Mn4K2O9 (space group P42/m) | PBE+U | formation energy from the elements -1.62 eV/atom
Sn4SeTe7 (space group Pm) | PBE+D3(BJ) | formation energy from the elements -0.16 eV/atom
CuIr2 (space group I4/mcm) | MACE-MPA-0 (machine-learned potential) | formation energy from the elements 0.41 eV/atom
GaAlAs2 (space group P3m1) | PET-OMat-S (machine-learned potential) | formation energy from the elements -0.40 eV/atom
Ge4Si (space group I-4m2) | DFT (LDA) | formation energy from the elements 0.01 eV/atom
ZrHfN2 (space group P4/mmm) | DFT-PBE | formation energy from the elements -1.72 eV/atom
Nb2S5 (space group I4/mmm) | DFT-r2SCAN | formation energy from the elements -0.62 eV/atom
CoFeB (space group Ima2) | DFT-r2SCAN (remark: doubtful: it includes the strain energy of another functional's geometry) | formation energy from the elements -0.22 eV/atom
Si8CGe7 (space group C2) | DFT (LDA) (remark: doubtful: it includes the strain energy of another functional's geometry) | formation energy from the elements 0.09 eV/atom
TiWO5 (space group Pmc21) | DFT-PBEsol | formation energy from the elements -2.40 eV/atom
PtHf3Si4 (space group Pm) | DFT-PBEsol | formation energy from the elements -0.68 eV/atom
Cd4SeTe3 (space group R3m) | TPSS (remark: doubtful: it includes the strain energy of another functional's geometry) | formation energy from the elements -0.43 eV/atom